Calculated properties

r2SCAN+U shifted to the HSE06 gap predicts that F7Mn6O5 in P1, triclinic has a real part of the refractive index at 589 nm with the electric field 30° off the a axis of 1.96, a refractive index n for 589 nm light polarised at 19° to the c axis of 2.46 and a refractive index at 589 nm in a direction 32° from the b axis of 2.70.
r2SCAN shifted to the HSE06 gap gives Cs3KCd2Sn2 in Pm a real part of the refractive index at 589 nm with the electric field 28° off the a axis of 2.96, a n_b(589 nm) of 3.75 and a refractive index n for 589 nm light polarised at 45° to the c axis of 4.15.
r2SCAN+rVV10 shifted to the HSE06 gap gives HInSe2 in Pc, monoclinic a refractive index n for 589 nm light polarised at 8° to the c axis of 2.51, a n_b(589 nm) of 2.52 and a n(589 nm) nearly ⊥ bc of 2.67.
r2SCAN+rVV10 shifted to the HSE06 gap gives Hf2MnSe6Tl2 in C2/m, monoclinic a refractive index n for 589 nm light polarised at 13° to the c axis of 3.57, a real part of the refractive index at 589 nm with the electric field 40° off the a axis of 3.72 and a refractive index at 589 nm in a direction 37° from the b axis of 3.83.
r2SCAN shifted to the HSE06 gap gives Na4Be2SnSi6O18·2H2O in C2/c, monoclinic an index of refraction for 589 nm light polarized perpendicular to the bc-plane of 1.56, a n_c(589 nm) of 1.57 and a n_b(589 nm) of 1.57. When it is measured, the refractive index is 1.579 (sorensenite, single crystal, at 589 nm, least principal value, Nakalaq sample) and the refractive index is 1.584 (sorensenite, at 589 nm, greatest principal value).
r2SCAN shifted to the HSE06 gap predicts that AgO4VZn in I-4, tetragonal has an index of refraction at 589 nm for light polarized perpendicular to the c-axis of 2.03 and a n_c(589 nm) of 2.07.
r2SCAN+rVV10 shifted to the HSE06 gap gives Bi2S6Sn3 in C2/m, monoclinic a refractive index n for 589 nm light polarised at 8° to the c axis of 3.84, a n(589 nm) nearly ⊥ bc of 4.62 and a n_b(589 nm) of 4.84.
r2SCAN+rVV10 shifted to the HSE06 gap predicts that Na3TbBi2Se6 in C2/m has a refractive index n for 589 nm light polarised normal to (001) of 2.99, an index of refraction along a at a wavelength of 589 nm of 3.35 and a n_b(589 nm) of 3.36.
r2SCAN+U shifted to the HSE06 gap gives LaNaNiO6W in P21/m, monoclinic a principal refractive index at 589 nm (axis nearly normal to the ab plane) of 2.16, a n_b(589 nm) of 2.21 and a real part of the refractive index at 589 nm with the electric field 8° off the a axis of 2.23.
r2SCAN+rVV10 shifted to the HSE06 gap predicts that HoIS in Pmmn, orthorhombic has an index of refraction along a at a wavelength of 589 nm of 2.35, a n_b(589 nm) of 2.27 and a n_c(589 nm) of 2.23.
r2SCAN+U shifted to the HSE06 gap gives NiO3Se in Pnma, orthorhombic an index of refraction along a at a wavelength of 589 nm of 2.02, a n_b(589 nm) of 2.18 and a n_c(589 nm) of 2.16.
r2SCAN+U shifted to the HSE06 gap gives monazite CrLaO4 a n_b(589 nm) of 2.18, a principal refractive index at 589 nm (axis nearly normal to the ab plane) of 2.24 and a real part of the refractive index at 589 nm with the electric field 6° off the a axis of 2.36.
r2SCAN shifted to the HSE06 gap gives Li4O6PbTi in C2, monoclinic a refractive index n for 589 nm light polarised normal to (001) of 2.05, a n_b(589 nm) of 2.20 and an index of refraction along a at a wavelength of 589 nm of 2.20.
r2SCAN+rVV10 shifted to the HSE06 gap predicts that FGdHI in R-3m, rhombohedral has an index of refraction at 589 nm for light polarized perpendicular to the c-axis of 2.13 and a n_c(589 nm) of 2.09.
r2SCAN shifted to the HSE06 gap gives Ca2O4Sn in P42/ncm, tetragonal an index of refraction at 589 nm for light polarized perpendicular to the c-axis of 1.87 and a n_c(589 nm) of 1.88.
r2SCAN+rVV10 shifted to the HSE06 gap predicts that Dy2Na3Te6Tm in C2/m, monoclinic has a refractive index n for 589 nm light polarised normal to (001) of 2.72, a n_b(589 nm) of 3.03 and an index of refraction along a at a wavelength of 589 nm of 3.03.